## Sr2RuInO6 (Fm-3m)
SCAN+rVV10 results
remark: not the ground state
mean electron effective mass: 1.63 m_e

## monoclinic InAsS (P2_1/m, No. 11), +1.6% uniaxial strain parallel to [100]
r2SCAN results
volume: 22.4 Å³/atom

## CaLaRhCu (Amm2)
optB88-vdW results
remark: doubtful: it includes the strain energy of another functional's geometry
formation energy: -0.50 eV/atom

## tetragonal ScPdCu (I4mm, No. 107)
PET-MAD-S 1.6 (machine-learned potential) results
shear modulus (Hill average): 43.35 GPa
Young's modulus (Hill average): 114.0 GPa
elastic constant C11: 126.9 GPa
elastic constant C12: 90.37 GPa
elastic constant C13: 81.01 GPa
elastic constant C33: 172.9 GPa

## V3Mn (P4/mmm)
PET-OMat-S (machine-learned potential) results
shear modulus (Hill average): 62.89 GPa
Young's modulus (Hill average): 170.8 GPa
elastic constant C11: 325.5 GPa
elastic constant C12: 142.8 GPa
elastic constant C13: 141.4 GPa
elastic constant C33: 303.6 GPa

## trigonal Hg2Cd4S3Se3 (P3m1, No. 156)
SevenNet-0 (machine-learned potential) results
remark: without LO-TO splitting
highest zone-center phonon frequency: 261 cm-1

## monoclinic gadolinium pyrosilicate (C2/m, No. 12), P = 10 GPa
r2SCAN results
remark: without LO-TO splitting
highest zone-center phonon frequency: 1084 cm-1

## monoclinic MgSc2HfN4 (P2/m, No. 10), +3% uniaxial strain parallel to [100]
PBEsol results
remark: without LO-TO splitting
highest zone-center phonon frequency: 656 cm-1